DFT results

[r²SCAN] SrYIn (Pnma): Y 4d PDOS per atom integrated over occupied states = 1.9, mean energy of the filled yttrium 4d states measured from the valence band edge = -1.25 eV, In 5s PDOS per atom integrated over occupied states = 1.4, mean energy of the filled indium 5s states measured from the valence band edge = -5.31 eV, In 5p PDOS per atom integrated over occupied states = 3.2, mean energy of the filled indium 5p states measured from the valence band edge = -1.11 eV
[r2SCAN+rVV10] Ba4TiP4 (P4_2/nmc): Ba 5p PDOS per atom integrated over occupied states = 6.0, mean energy of the filled barium 5p states measured from the valence band edge = -13.13 eV, Ti 3d PDOS per atom integrated over occupied states = 2.8, mean energy of the filled titanium 3d states measured from the valence band edge = -1.64 eV, P 3p PDOS per atom integrated over occupied states = 4.6, mean energy of the filled phosphorus 3p states measured from the valence band edge = -1.38 eV
[r²SCAN] LiAu6In (P-6m2): Au 5d PDOS per atom integrated over occupied states = 9.7, gold 5d band centre (filled states only, Fermi level at zero) = -4.54 eV, In 5s PDOS per atom integrated over occupied states = 1.3, indium 5s band centre (filled states only, Fermi level at zero) = -6.64 eV, In 5p PDOS per atom integrated over occupied states = 2.6, indium 5p band centre (filled states only, Fermi level at zero) = -4.27 eV
[r²SCAN] MgZrAgSn (Pmmm): Sn 5p PDOS per atom integrated over occupied states = 3.3, tin 5p band centre (filled states only, Fermi level at zero) = -3.14 eV
[r²SCAN] Y3RuSi3 (C2/m): Y 4d PDOS per atom integrated over occupied states = 2.1, yttrium 4d band centre (filled states only, Fermi level at zero) = -2.19 eV, Ru 4d PDOS per atom integrated over occupied states = 7.5, ruthenium 4d band centre (filled states only, Fermi level at zero) = -2.52 eV, Si 3p PDOS per atom integrated over occupied states = 2.9, silicon 3p band centre (filled states only, Fermi level at zero) = -2.98 eV
[r2SCAN+rVV10] Sc3In3UTe8 (R-3m): Sc 3d PDOS per atom integrated over occupied states = 1.7, scandium 3d band centre (filled states only, Fermi level at zero) = -2.42 eV, In 5s PDOS per atom integrated over occupied states = 1.8, indium 5s band centre (filled states only, Fermi level at zero) = -3.61 eV, In 5p PDOS per atom integrated over occupied states = 1.2, U 6d PDOS per atom integrated over occupied states = 2.4
[r²SCAN] K2UO2S2 (C2/m): K 3p PDOS per atom integrated over occupied states = 6.0, mean energy of the filled potassium 3p states measured from the valence band edge = -12.37 eV, U 6d PDOS per atom integrated over occupied states = 2.3, mean energy of the filled uranium 6d states measured from the valence band edge = -3.61 eV, U 5f PDOS per atom integrated over occupied states = 2.7, mean energy of the filled uranium 5f states measured from the valence band edge = -2.07 eV
[r²SCAN] BaAg2AuIn (Imm2): In 5s PDOS per atom integrated over occupied states = 1.6, indium 5s band centre (filled states only, Fermi level at zero) = -5.25 eV, In 5p PDOS per atom integrated over occupied states = 2.5, indium 5p band centre (filled states only, Fermi level at zero) = -2.55 eV
[r²SCAN] TmRh2Si2 (I4/mmm): Tm 5d PDOS per atom integrated over occupied states = 2.1, thulium 5d band centre (filled states only, Fermi level at zero) = -3.11 eV, Rh 4d PDOS per atom integrated over occupied states = 8.4, rhodium 4d band centre (filled states only, Fermi level at zero) = -3.53 eV, Si 3p PDOS per atom integrated over occupied states = 2.8, silicon 3p band centre (filled states only, Fermi level at zero) = -4.16 eV
[r2SCAN+U] ZnNi4O8 (R-3m): Zn 3d PDOS per atom integrated over occupied states = 9.9, mean energy of the filled zinc 3d states measured from the valence band edge = -5.09 eV, Ni 3d PDOS per atom integrated over occupied states = 8.0, mean energy of the filled nickel 3d states measured from the valence band edge = -4.34 eV, O 2p PDOS per atom integrated over occupied states = 4.9, mean energy of the filled oxygen 2p states measured from the valence band edge = -4.16 eV
[r2SCAN+U] HfMoO4 (C2/m): Hf 5d PDOS per atom integrated over occupied states = 1.6, mean energy of the filled hafnium 5d states measured from the valence band edge = -4.64 eV, Mo 4d PDOS per atom integrated over occupied states = 3.7, mean energy of the filled molybdenum 4d states measured from the valence band edge = -3.58 eV, O 2p PDOS per atom integrated over occupied states = 4.9, mean energy of the filled oxygen 2p states measured from the valence band edge = -3.74 eV
[r²SCAN] ScNbSb (I4/mmm): Sb 5p PDOS per atom integrated over occupied states = 3.8, antimony 5p band centre (filled states only, Fermi level at zero) = -3.59 eV